Within DFT-r2SCAN, orthorhombic V11Al (Immm, #71) (remark: metallic, and in good metals electrons carry most of the heat) is found to have a Pugh's ductility index (B/G) of 3.12, a speed of longitudinal sound waves of 5.85 km s⁻¹, a shear wave velocity of 2.77 km s⁻¹, an average sound velocity of 3.12 km s⁻¹, a Debye temperature θ_D of 388 K and a minimum lattice thermal conductivity κ_min of 1.1 W/m·K. hexagonal Sr2PdCuSb2 (P-6m2, #187) was studied in r²SCAN+rVV10 (remark: metallic, and in good metals electrons carry most of the heat), where its Pugh's ductility index (B/G) equals 1.89, its speed of longitudinal sound waves equals 4.06 km s⁻¹, its shear wave velocity equals 2.26 km s⁻¹, its average sound velocity equals 2.52 km s⁻¹, its Debye temperature θ_D equals 252 K and its minimum lattice thermal conductivity κ_min equals 0.54 W/m·K. tetragonal SrPt3As (P4mm, #99) was studied in DFT-r2SCAN (remark: metallic, and in good metals electrons carry most of the heat), where its Pugh's ductility index (B/G) equals 2.94, its speed of longitudinal sound waves equals 3.85 km s⁻¹, its shear wave velocity equals 1.86 km s⁻¹, its average sound velocity equals 2.09 km s⁻¹, its Debye temperature θ_D equals 232 K and its minimum lattice thermal conductivity κ_min equals 0.59 W/m·K. Ti2PdPtIn2 (P-6m2) was studied in DFT-r2SCAN (remark: metallic, and in good metals electrons carry most of the heat), where its Pugh's ductility index (B/G) equals 3.13, its speed of longitudinal sound waves equals 4.47 km s⁻¹, its shear wave velocity equals 2.12 km s⁻¹, its average sound velocity equals 2.38 km s⁻¹, its Debye temperature θ_D equals 273 K and its minimum lattice thermal conductivity κ_min equals 0.72 W/m·K. LaNiP (I41md) was studied in DFT-r2SCAN (remark: metallic, and in good metals electrons carry most of the heat), where its Pugh's ductility index (B/G) equals 2.14, its speed of longitudinal sound waves equals 5.24 km s⁻¹, its shear wave velocity equals 2.81 km s⁻¹, its average sound velocity equals 3.14 km s⁻¹, its Debye temperature θ_D equals 350 K and its minimum lattice thermal conductivity κ_min equals 0.85 W/m·K. Within DFT-r2SCAN, cubic Ag2ZrAl (Fm-3m, #225) (remark: metallic, and in good metals electrons carry most of the heat) is found to have a Pugh's ductility index (B/G) of 4.59, a speed of longitudinal sound waves of 4.56 km s⁻¹, a shear wave velocity of 1.87 km s⁻¹, an average sound velocity of 2.12 km s⁻¹, a Debye temperature θ_D of 241 K and a minimum lattice thermal conductivity κ_min of 0.67 W/m·K. Within DFT-r2SCAN, Ti6Zn5In (Immm) (remark: metallic, and in good metals electrons carry most of the heat) is found to have a Pugh's ductility index (B/G) of 1.75, a speed of longitudinal sound waves of 5.60 km s⁻¹, a shear wave velocity of 3.19 km s⁻¹, an average sound velocity of 3.54 km s⁻¹, a Debye temperature θ_D of 419 K and a minimum lattice thermal conductivity κ_min of 1.0 W/m·K. Ag2Au6Zn3 (C2/m) was studied in DFT-r2SCAN (remark: metallic, and in good metals electrons carry most of the heat), where its Pugh's ductility index (B/G) equals 6.00, its speed of longitudinal sound waves equals 3.31 km s⁻¹, its shear wave velocity equals 1.22 km s⁻¹, its average sound velocity equals 1.39 km s⁻¹, its Debye temperature θ_D equals 162 K and its minimum lattice thermal conductivity κ_min equals 0.49 W/m·K. Within r²SCAN+U, tetragonal CrGeMoO6 (P42nm, #102) is found to have a Pugh's ductility index (B/G) of 1.92, a speed of longitudinal sound waves of 8.56 km s⁻¹, a shear wave velocity of 4.75 km s⁻¹, an average sound velocity of 5.29 km s⁻¹, a Debye temperature θ_D of 727 K and a minimum lattice thermal conductivity κ_min of 2.1 W/m·K. tetragonal Cr5As4 (I4/m, #87) was studied in DFT-r2SCAN (remark: metallic, and in good metals electrons carry most of the heat), where its Pugh's ductility index (B/G) equals 1.27, its speed of longitudinal sound waves equals 4.51 km s⁻¹, its shear wave velocity equals 2.80 km s⁻¹, its average sound velocity equals 3.09 km s⁻¹, its Debye temperature θ_D equals 359 K and its minimum lattice thermal conductivity κ_min equals 0.86 W/m·K. Within DFT-r2SCAN, tetragonal Ru4Al3Si (P4/mmm, #123) (remark: metallic, and in good metals electrons carry most of the heat) is found to have a Pugh's ductility index (B/G) of 1.88, a speed of longitudinal sound waves of 7.01 km s⁻¹, a shear wave velocity of 3.91 km s⁻¹, an average sound velocity of 4.35 km s⁻¹, a Debye temperature θ_D of 551 K and a minimum lattice thermal conductivity κ_min of 1.5 W/m·K. Within DFT-r2SCAN, trigonal Pt2ZnAl2 (P-3m1, #164) (remark: metallic, and in good metals electrons carry most of the heat) is found to have a Pugh's ductility index (B/G) of 2.54, a speed of longitudinal sound waves of 4.80 km s⁻¹, a shear wave velocity of 2.44 km s⁻¹, an average sound velocity of 2.74 km s⁻¹, a Debye temperature θ_D of 324 K and a minimum lattice thermal conductivity κ_min of 0.85 W/m·K.